[DFT-r2SCAN] non-crystalline In-Ga oxide of metal composition In:Ga = 2:1, O atom (bonded to 3 In and 1 Ga; 3.18 Å from the defect) at an O vacancy (charge +2; the missing O was bonded to 4 In; nearest metals In at 2.2 Å, In at 2.4 Å, In at 2.6 Å, In at 2.7 Å and In at 3.5 Å) (remark: such values missed their lab check; a learned potential made the glass): oxygen-17 quadrupolar coupling C_Q = -2.47 MHz, asymmetry parameter η of the electric field gradient tensor = 0.56
[DFT-r2SCAN] non-crystalline In-Zn oxide of metal composition In:Zn = 1:2, O atom (bonded to 2 In and 1 Zn; 3.07 Å from the defect) at interstitial H (charge -1; as H on metal; nearest metals In at 1.9 Å, Zn at 2.0 Å, In at 2.2 Å, In at 3.2 Å and In at 3.2 Å) (remark: such values missed their lab check; a learned potential made the glass; usually not the lowest form at this charge; the sign means little, as η is near 1): oxygen-17 quadrupolar coupling C_Q = -3.99 MHz, asymmetry parameter η of the electric field gradient tensor = 0.93